Cu1 Sn6 Y2 [Cmmm, No. 65] was studied in r²SCAN, where its width of hyperbolic range equals 0.00 eV and its mean interband ε2 from 800 to 2500 nm equals 51.
Fr2PbPoSe [P21/m] was studied in r²SCAN+rVV10, where its electrons per atom (filled shells, Pb 6s) equals 1.8, its band centre from the valence band top (filled shells, Pb 6s) equals -7.53 eV, its electrons per atom (filled shells, Pb 6p) equals 2.0, its electrons per atom (filled shells, Po 6p) equals 4.7, its band centre from the valence band top (filled shells, Po 6p) equals -1.05 eV and its electrons per atom (filled shells, Se 4p) equals 5.0.
LiCaNpN3 [P21/m] was studied in r²SCAN, where its volume equals 14.3 Å³ per atom.
Ba1 O1 S1 Zn1 [P3m1, No. 156] was studied in r²SCAN, where its field gradient Vzz (S) equals -7.55 ×10²¹ V/m², its field gradient's asymmetry (S) equals 0.00, its quadrupole coupling size (S) equals 12.7 MHz and its highest NQR line (S) equals 6.34 MHz.
Within r²SCAN, Ca1 Cl1 Eu1 N1 [R3m, No. 160] is found to have a mean Bader basin volume (Ca) of 13.0 Å³, a mean Bader basin volume (Eu) of 19.9 Å³, a mean Bader basin volume (N) of 19.2 Å³ and a mean Bader basin volume (Cl) of 28.0 Å³.
Within r²SCAN, Y2Pt4Ga3Si [P-4m2] is found to have a nearest neighbours (Pt–Ga) of 2.45 Å, a nearest neighbours (Pt–Si) of 2.47 Å and a nearest neighbours (Y–Pt) of 3.16 Å.
Within r²SCAN, Ba2 Ge1 O4 [P2₁/c, No. 14] is found to have a field gradient Vzz (Ge) of 2.69 ×10²¹ V/m², a field gradient's asymmetry (Ge) of 0.54, a quadrupole coupling size (Ge) of 12.7 MHz and a highest NQR line (Ge) of 2.07 MHz.
Pd8 Sb1 Si2 [C2/m, No. 12] was studied in r²SCAN, where its interband ε2 (3 eV) equals 11 and its interband ε2 (5 eV) equals 6.0.
Al3 Co1 V12 [Pmmm, No. 47] was studied in r²SCAN, where its mean Bader basin volume (V) equals 12.7 Å³, its mean Bader basin volume (Co) equals 16.3 Å³ and its mean Bader basin volume (Al) equals 14.4 Å³.
Within r²SCAN, Ge3 La2 Pt4 Y1 [P4̄m2, No. 115] is found to have a mean interband ε2 from 800 to 2500 nm of 26.
Cs4GaBr7 [C2] was studied in r²SCAN+rVV10, where its nearest neighbours (Ga–Br) equals 2.33 Å and its nearest neighbours (Cs–Br) equals 3.44 Å.
Se1 Sn1 Y2 [I4₁/amd, No. 141] was studied in HSE, where its theoretical band gap equals 0.00 eV.
Ba2 Fe1 O6 W1 [R3̄m, No. 166] was studied in r²SCAN+U, where its mean Bader basin volume (Ba) equals 22.3 Å³, its mean Bader basin volume (Fe) equals 8.9 Å³, its mean Bader basin volume (W) equals 8.4 Å³ and its mean Bader basin volume (O) equals 13.0 Å³.
Within r²SCAN, La2MnRh4As3 [P-4m2] is found to have a hydrostatic bulk modulus of 139 GPa.
B4 O12 Sb2 Sr1 [C2/c, No. 15] was studied in r²SCAN, where its theoretical band gap equals 4.29 eV.
Within r²SCAN, NiIr3Sb8 [P2/m] is found to have a volume of 22.4 Å³ per atom.